Simulation summary

[HSE06 ΔSCF on r²SCAN geometries] monoclinic hafnium dioxide, Ru in an interstitial position, charge 0, atom: Hf with 7 O at 2.13 to 2.26 Å and 1 Ru at 2.46 Å, 2.5 Å from the defect (remark: such values missed their lab check, which had only other elements; the frozen core may make Hf's shifts 10 to 20% too large; less sure, as charge may have moved towards the hole): core-level Hf 4f binding-energy shift (relative to the perfect crystal) = -0.71 eV
[ωB97M-V//r²SCAN+rVV10] non-crystalline TiO2 with 4.1 surface OH groups per square nanometer, reaction O-H* + HfCl4 → O-HfCl3* + HCl at a full inhibitor layer of butylphosphonic acid (bound by BuPO3H2 + OH* → PC4H10O3* + H2O; 3.4 per nm²), 1.46 nm² supercell (remark: not checked against measurements; a surface atom is drawn up, over an unknown barrier; from a constrained structure, not a true saddle; one patch of a glass that a learned potential made): transition-state energy (relative to the separated reactants) = 1.57 eV, activation barrier (from the adsorbed state) = 3.37 eV, shift of the transition-state energy by the inhibitor (inhibited less uninhibited surface, each at its best site) = 3.00 eV
[optB88-vdW//r²SCAN+rVV10] methylated amorphous SiO2 with 2.8 × 10¹⁴ Si-CH3/cm² and 1.4 × 10¹⁴ OH/cm² (SiOCH model), reaction C2H3O2* + H2O → AcOH + OH* at a full inhibitor layer of acetic acid (bound by AcOH + OH* → C2H3O2* + H2O; 0.7 per nm²), 1.45 nm² supercell (remark: r2SCAN+rVV10 missed its lab check on layers' densities and losses; one patch of a glass that a learned potential made; the slab may have a lower form): activation barrier (from the adsorbed state) = 0.51 eV, transition-state energy (relative to the separated reactants) = -0.02 eV, reaction energy (from the separated reactants to the adsorbed products) = -0.52 eV, reaction energy (from the separated reactants to the separated products) = 0.04 eV, desorption energy of the gaseous product = 0.55 eV
[RPBE//rev-vdW-DF2] reaction Ta(N(CH3)2)5(g) + 2 SiH3CH3(g) → TaSi2(s) + 5 HCN(g) + 9/2 H2(g) + 7 CH4(g) (remark: this method missed its lab check, putting depositions too far uphill): electronic reaction energy = 2.57 eV, reaction free energy with each gas at 1 bar (200 °C) = -7.62 eV, reaction free energy with each gas at 1 bar (300 °C) = -9.47 eV, reaction free energy with each gas at 1 bar (400 °C) = -11.32 eV
[DD-PBE0] interstitial O in amorphous In-Ga-Zn oxide (In:Ga:Zn = 5:1:3), at a site where it rests at charge 0 as a peroxide ion, with O bonded to Ga at 2.03 Å, Zn at 2.14 Å, In at 2.37 Å, and O bonded to Zn at 2.13 Å, Zn at 2.21 Å, In at 2.31 Å (remark: a learned potential made the glass; not checked against measurements, and a related check on crystals missed; one site in one model): transition level below conduction band (0/-2) = 0.96 eV, transition level above valence band (0/-2) = 1.92 eV
[rev-vdW-DF2] Al/Sc-terminated Al3Sc(111) with one outermost Al atom replaced by Mo: height of Mo above the clean surface's top atoms = -0.27 Å, displacement of Mo from the lattice site = 0.29 Å, distance from Mo to the nearest Al = 2.76 Å, distance from Mo to the nearest Sc = 2.80 Å, Bader charge of Mo = -1.10 e, largest displacement of a host atom = 0.15 Å
[RPBE//rev-vdW-DF2] SiF3N(CH3)2* → N(CH3)2* + SiF3* on Co/Si-terminated CoSi(100) (remark: the saddle is mainly another motion than the bond's breaking; the reactant is unbound in this method, so this means little): activation barrier from the adsorbed reactant = 0.68 eV
[ωB97M-V//ωB97X-D3(BJ)] the gas-phase dissociative ionization e⁻ + Ru(CO)4(NMe3) → Ru(CO)3(NMe3) + CO⁺ + 2 e⁻ (remark: not checked against measurements): thermochemical threshold energy at 0 K = 15.35 eV
[LC-ωPBE-D3(BJ)/SMD//B3LYP-D4] the aqueous reaction H2O + SiF3(SiH2OH) → SiHF3 + SiH2(OH)2, undissociated molecules at 1 mol/L in pure water, no explicit solvent (remark: checked against only a few measurements): Gibbs energy of reaction at 25 °C = -115.0 kJ/mol
[r²SCAN + harmonic transition-state theory] TaN (space group P-6m2), He migration by the interstitial mechanism, in the fastest direction, along [001] (remark: not checked against measurements; most of the impurity would be trapped at vacancies, so a measured diffusivity would be lower): log10 of the diffusivity in m²/s (100 °C) = -20.0, log10 of the diffusivity in m²/s (400 °C) = -13.8, log10 of the diffusivity in m²/s (800 °C) = -10.8, activation energy of diffusion (Arrhenius slope at 400 °C) = 1.04 eV, log10 of the diffusion prefactor D0 in m²/s (400 °C) = -6.0
[r²SCAN with HSE06 band edges] B3 aluminum monophosphide, N-for-P substitution: only stable charge = 0.00 e
[r2SCAN meta-GGA] a-InGaZnO4, Ga atom (bonded to 4 O; 3.54 Å from the defect) at an O vacancy (charge +2; the missing O was bonded to 1 Ga and 3 Zn; nearest metals Zn at 2.1 Å, Zn at 2.6 Å, Zn at 2.7 Å, Ga at 2.9 Å and In at 3.5 Å) (remark: not checked against measurements; a learned potential made the glass; without the cell's charged background, about 0.2 eV higher per unit of positive charge; with the core hole its sign may differ): initial-state Ga 1s binding-energy shift (relative to its element's mean in the defect-free film) = 0.08 eV, initial-state Ga 1s binding-energy shift (relative to the same atom without the defect) = -0.13 eV
[r2SCAN meta-GGA] coincidence interface of tetragonal WSi2(110) with Ti-terminated TiN(111), surface cell ratio 4:9, misorientation 0.2°, ε1 = 1.2% and ε2 = 0.4% in TiN (remark: this method missed its lab check; an idealized interface; its electronic or magnetic state is unsure): work of adhesion = 4.49 J/m²
[HSE06 hybrid DFT] Fe-doped polar orthorhombic HfO2 (Pca2₁) with Fe on 18.8% of cation sites and charge-compensating vacancies on 4.69% of O sites, zero external stress, random alloy modelled by one Hf26Fe6O61 SQS (remark: not checked against measurements): lattice constant a = 5.209 Å, lattice constant b = 5.016 Å, lattice constant c = 5.048 Å
[r²SCAN+rVV10//rev-vdW-DF2] Si3H8* on Si-terminated TiSi(210) (cell axes b < c < a) (remark: the same calculation in rev-vdW-DF2 missed its lab check; an adsorbate has partly split): adsorption energy (negative if bound) = -2.44 eV, formation energy (against SiH4(g) and H2(g)) = -2.25 eV
[DFT (PBEsol)] 2-atom gold cluster on oxygen-covered Ru(0001) (1/4 monolayer, hcp hollows, 2×2), lowest-energy isomer identified, without surface reaction (remark: the same calculation in r2SCAN+rVV10 missed its lab check): binding energy per atom against isolated adatoms (positive if bound) = 0.09 eV, energy to detach one atom as an isolated adatom = 0.17 eV, energy per atom relative to the bulk metal = 0.51 eV, binding energy per atom against free atoms (positive if bound) = 3.22 eV
[scalar-relativistic PBE0] an isolated pair of neutral C and Zn atoms, lowest electronic state found, relative to the separate atoms (remark: not checked against measurements): interaction energy (0.125 Å apart) = 8703.6 eV, interaction energy (0.15 Å apart) = 6293.0 eV, interaction energy (0.2 Å apart) = 3565.5 eV, interaction energy (0.25 Å apart) = 2201.1 eV, interaction energy (0.3 Å apart) = 1460.3 eV, interaction energy (0.35 Å apart) = 1022.1 eV
[r2SCAN meta-GGA] amorphous In-Ga-Zn oxide (In:Ga:Zn = 1:1:4), O atom (bonded to 4 Zn; 2.69 Å from the defect) at interstitial H (charge -1; as H on metal; nearest metals Zn at 1.7 Å, Zn at 1.7 Å, In at 2.8 Å, Ga at 3.0 Å and Zn at 3.4 Å) (remark: such values missed their lab check; a learned potential made the glass; usually not the lowest form at this charge; the sign means little, as η is near 1): quadrupole coupling C_Q of ¹⁷O = 1.98 MHz, field-gradient asymmetry η = 0.97
[PBEsol ΔSCF on r²SCAN geometries] BN (space group F-43m), vacancy of B next to a vacancy of N, charge -2, atom: N with 3 B at 1.46 to 1.47 Å, 1.7 Å from the defect (remark: such values missed their lab check): core-level N 1s binding-energy shift (relative to the perfect crystal) = -3.63 eV
[DFT (PBEsol)] wurtzite AlN with Zn on 25% of the cation sites and Sn on 25% of the cation sites, stress-free, one quasi-random Al24Zn12Sn12N48 cell (remark: not checked against measurements): lattice constant a = 3.239 Å, lattice constant c = 5.233 Å
[optB88-vdW on rev-vdW-DF2 geometries] Ta(110) (clean surface), ordered monolayer of the carboxylic acid C13H26O2 (R-COOH → RCOO* + ½ H2, R = dodecyl) (remark: not checked against measurements; a small difference, which magnifies errors; at one density or more, a carboxylate has bent over, and binds through its carbon too): reaction energy per added molecule (on going from 3.72 to 4.35 per nm², negative if favourable) = -4.1 eV, reaction energy per added molecule (on going from 4.35 to 5.21 per nm², negative if favourable) = -1.2 eV
[optB88-vdW//rev-vdW-DF2] reaction Mo(N(CH3)2)4* → Mo(CH3NCH2)(N(CH3)2)3* + H* on Si-terminated tetragonal MoSi2(112) precovered with 15.7 Si per nm², surface cell area 1.65 nm² (remark: the same calculation in rev-vdW-DF2 missed its lab check on clean surfaces' barriers; the barrier may be too high, as the path starts above the reactants' lowest state; the layer rearranges into a lower form than its reference; the search may have missed a lower arrangement of the layer; the layer is metastable; the clean surface's value is doubtful; it binds differently on the clean surface): energy of the transition state less that on the clean surface, both relative to the gas = -1.28 eV
[DD-r²SCAN] zircon-type hafnium(IV) silicate, Y-for-Hf substitution, most stable geometry for each charge state (remark: not checked against measurements): lowest principal value of the elastic dipole (positive if it expands the crystal) (charge -1, Fermi level at the valence band top) = 13.8 eV, middle principal value of the elastic dipole (positive if it expands the crystal) (charge -1, Fermi level at the valence band top) = 13.8 eV, highest principal value of the elastic dipole (positive if it expands the crystal) (charge -1, Fermi level at the valence band top) = 14.4 eV
[CCSD(T)-corrected RPA+rSE//r²SCAN+rVV10] SiH3(NMe2) adsorbed on Si(100)-(2×1), with one Cl on each dimer atom, molecular adsorption, coverage 0.85 nm⁻² (remark: not checked against measurements): adsorption energy (negative if bound) = -0.33 eV
[DFT (PBEsol)] polar orthorhombic HfO2 (space group 29) with a cation-site Si fraction of 6.25%, Hf30Si2O64 SQS (one configuration), (111) film strained biaxially by -1%, collective polarization reversal, anions crossing the cation planes, Pbcm-mediated (remark: the same calculation in r2SCAN+rVV10 missed its lab check; real films switch at far lower fields): intrinsic coercive field from the path's steepest slope (forward) = 20.7 MV/cm, intrinsic coercive field from the path's steepest slope (backward) = 22.5 MV/cm
[r2SCAN meta-GGA] amorphous multicomponent oxide with In, Ga and Zn cations in a mole ratio of 1:3:2, Ga atom (bonded to 4 O at 1.79 to 1.86 Å) (the higher in coupling of 2 such), melt-quench model no. 1, without defects (remark: such values missed their lab check; a learned potential made the glass): quadrupole coupling C_Q of ⁷¹Ga = 16.4 MHz, field-gradient asymmetry η = 0.37
[optB88-vdW on rev-vdW-DF2 geometries] bare Cu2O(111), ordered monolayer of the carboxylic acid C13H26O2 (R-COOH → RCOO* + H*, R = dodecyl, H* on a surface anion) (remark: not checked against measurements; a non-stoichiometric surface may be more stable; a small difference, which magnifies errors; at one density or more, not every molecule is bonded to the surface; at one density or more, protons moved, so the layer isn't quite the equation's product; at one density or more, includes a rearrangement of the surface): reaction energy per added molecule (on going from 3.23 to 4.84 per nm², negative if favourable) = -2.5 eV
[r²SCAN+rVV10] Sr-doped polar orthorhombic HfO2 (Pca2₁) with Sr on 3.12% of cation sites and charge-compensating vacancies on 1.56% of O sites, Hf31SrO63 SQS (one configuration), (001) film strained biaxially by 0%, collective polarization reversal, anions crossing the cation planes, Pbcm-mediated (remark: this method missed its lab check; real films switch at far lower fields): intrinsic coercive field from the path's steepest slope (forward) = 19.0 MV/cm, intrinsic coercive field from the path's steepest slope (backward) = 18.3 MV/cm
[HSE06 hybrid DFT] trigonal Ba-Al compound Ba7Al13 (space group P-3m1), crystal structure from r2SCAN: ballistic conductance per area (across the (0001) plane) = 0.100 ×10¹⁵ S/m², ballistic conductance per area (across the (10-10) plane) = 0.253 ×10¹⁵ S/m², ballistic conductance per area (across the (11-20) plane) = 0.249 ×10¹⁵ S/m², ballistic conductance per area (across the (10-11) plane) = 0.247 ×10¹⁵ S/m²
[ωB97X-D3(BJ)] gaseous IrOF3⁻, quartet, anion of: trifluorooxoiridium (remark: a ground state's spin is unsure): largest F-Ir-O angle = 180 degrees
[RPBE//r²SCAN+rVV10] fluorinated bixbyite Y2O3(111) with 3.1 F/nm², reaction Y(hfac)3* → Y vacancy + Y(hfac)3(g) at a top Y atom (originally bonded to 3 O and 3 F), 1.94 nm² surface cell (remark: not checked against measurements; a state may be metastable): desorption energy of the etch product = -0.10 eV
[r²SCAN-D4//PBE0-D3(BJ)] gas-phase reaction Ru(Me-amd)3 → Ru(Me-amd)2 + Me-amd, Me-amd: N,N'-dimethylacetamidinato (remark: not checked against measurements): bond dissociation enthalpy at 298 K = 272.9 kJ/mol